Computed values

| compound | symmetry | system | expt. | theory | remark | result |
|---|---|---|---|---|---|---|
| ScNb2B6 | P6/mmm | - | - | DFT-PBEsol | - | cell volume per atom 9.2 Å^3/atom |
| (001)-oriented Cd2CuP2O8 surface | P-1 | film thickness 6.5 Å | - | DFT (r2SCAN) | - | surface energy σ 0.43 J/m^2 |
| Y4CuSn8 | Pmm2 | Sc on the Y site (site 3 of 4), sublattice concentration 1/8 | - | r²SCAN+D3(BJ) | - | density of states N(E) averaged over approximately EF ± 0.4 eV 0.345 states/eV per atom |
| PtCoO2 | R-3m | Cd on the Co site, sublattice concentration 1/7 | - | OFR2 | doubtful | density of states N(E) averaged over approximately EF ± 0.4 eV 0.503 states/eV per atom |
| Ti6Pb2O | P-3m1 | Bi on the Pb site, sublattice concentration 1/6 | - | r²SCAN+SOC | - | density of states N(E) averaged over approximately EF ± 0.4 eV 0.935 states/eV per atom |
| (100)-oriented SrV3O8 surface | C2/m | film thickness 8.6 Å | - | SOGGA | - | max. atomic spin moment ms 0.799 μ_B |
| BaSrZrTaO6 | F-43m | - | - | hybrid DFT (HSE06) | - | formation energy -3.15 eV per atom |
| Ca6Pd5Ag | Cmmm | neutral Ca-on-Pd antisite (site 3 of 3), 36-atom cell, from the pure elements | - | hybrid DFT (HSE06) | doubtful: it includes the strain energy of another functional's geometry | formation energy 2.40 eV |
| SrTaF7 | P21/m | (010) surface, 14.4 Å film | - | DFT-PBEsol | - | conduction band minimum below the vacuum level 3.84 eV |
| Hf6NO | P-31c | Zr on the Hf site, x_Zr = 8.33% | - | BLYP | - | density of states N(E) averaged over approximately EF ± 0.4 eV 0.593 states/eV per atom |
| LiZnPO4 | I-4 | As substituting for P, 1 in 5 | - | DFT-PBEsol | doubtful: two programs disagree under PBEsol | energy of substitution 4.12 eV |
| Mg2CeSi2 | P4/mmm | - | - | HISS | - | density of states N(E) averaged over approximately EF ± 0.4 eV 0.263 states/eV per atom; near-EF spin polarization -2.08 %; max. atomic spin moment ms 0.979 μ_B |
| Mg2MnBr6 | P-31m | - | - | rVV10 | - | G_Hill 11.59 GPa; Young's modulus E in the Hill approximation 29.78 GPa; elastic stiffness coefficient c11 58.10 GPa; elastic stiffness coefficient c12 19.16 GPa; elastic stiffness coefficient c13 10.26 GPa; elastic stiffness coefficient c33 28.28 GPa |
| HfGe | Fm-3m | - | - | PET-MAD-S 1.6 (machine-learned potential) | - | cell volume per atom 19.5 Å^3/atom |
| Pb4Cd2Te5Se | C2/m | - | - | DFT-PBEsol | - | G_Hill 21.83 GPa; Young's modulus E in the Hill approximation 56.83 GPa; Poisson's ratio (Voigt–Reuss–Hill average) 0.301; polycrystalline longitudinal elastic wave velocity vl 3.093 km s⁻¹; vt (polycrystal) 1.649 km s⁻¹; θD^el 175.5 K |
| (10-10)-oriented ScTiNi surface | P-62m | film thickness 3.6 Å | - | hybrid DFT (HSE06) | - | calculated bandgap 0.00 eV |
| LaAu2Zn2 | I4/mmm | neutral missing Au atom, 25-atom supercell, referenced to the pure elements | - | DFT (r2SCAN) | - | formation energy 1.63 eV |
| Ca4Cd2AsPSb2 | Cm | - | - | PET-OMAD-S (machine-learned potential) | - | G_Hill 21.36 GPa; Young's modulus E in the Hill approximation 54.91 GPa; frequency of the highest optical mode at Γ in the computed cell 254.3 cm^-1; ΔE_mix vs. Cmc21 Ca2CdAsSb and Cmc21 Ca2CdPSb 1.126 meV per atom; Poisson's ratio (Voigt–Reuss–Hill average) 0.285; polycrystalline longitudinal elastic wave velocity vl 3.919 km s⁻¹ |
| La3PSe2 | C2/m | - | - | DFT (r2SCAN) | - | lattice constant a 7.444 Å; b 12.90 Å; c-axis lattice parameter 7.497 Å |
| Sc4Ni4Ga3Si | P2/m | - | - | AM05 | doubtful: it includes the strain energy of another functional's geometry | ΔE_mix vs. Imma ScNiGa and Imma ScNiSi 1.272 meV per atom |
| YbMgSn | P31m | neutral Yb vacancy, 27-atom cell, from the pure elements | - | PET-OMat-S (machine-learned potential) | - | formation energy 1.48 eV |
| MgTi2Sn | P4/mmm | - | - | r²SCAN+SOC | - | density of states N(E) averaged over approximately EF ± 0.4 eV 0.913 states/eV per atom |
| α-Ga2O3 | R-3c | Hf substituting for Ga, 25% Hf | - | DFT-PBEsol | doubtful | total spin magnetic moment of the cell 0.274 μ_B; max. atomic spin moment ms 0.063 μ_B |
| In3Ga3As4Sb2 | Pmm2 | - | - | DFT-PBEsol | - | calculated occupied-unoccupied gap 0.000 eV |
| TlMnAsI6 | P312 | neutral native As interstitial, supercell size: 27 atoms | - | DFT (LDA) | - | total spin magnetic moment of the cell 14 μ_B; max. atomic spin moment ms 4.513 μ_B |
| CaPt2O4 | P42/mmc | Cu on the Pt site, sublattice concentration 1/8 | - | DFT (r2SCAN) | - | lattice constant a 5.734 Å; c-axis lattice parameter 5.616 Å; mean distance between the dopant and its 4 nearest neighbours 1.867 Å; ΔV_atom/V_atom 0.016 % |
| GaAl4BP6 | P1 | Cd on the Al site (site 2 of 4), sublattice concentration 1/8 | - | WC | - | calculated widest gap in the density of states around EF 0.832 eV; calculated occupied-unoccupied gap 0.000 eV |
| (010)-oriented Ba3Ge4 surface | Immm | film thickness 5.0 Å | - | optB88-vdW | - | density of states N(E) averaged over approximately EF ± 0.2 eV 0.841 states/eV per atom |
| AlYO3 | C2/m | - | AlYO3 (perovskite, Pnma): formation enthalpy -1813.4 kJ/mol (298 K) | SevenNet-0 (machine-learned potential) | - | formation energy -3.23 eV per atom |
| Sc4ZrCu | P4/mmm | neutral Sc antisite on the Zr site, 24-atom supercell, referenced to the pure elements | - | DFT-PBEsol | - | formation energy 0.12 eV |
| (110)-oriented Hf2MoPd surface | P4/mmm | film thickness 9.3 Å | - | DFT (r2SCAN) | - | vacuum work function 4.24 eV |
| (11-20)-oriented ScCuSe2 surface | P3m1 | film thickness 11.7 Å | - | DFT-PBEsol | - | surface energy σ 0.59 J/m^2 |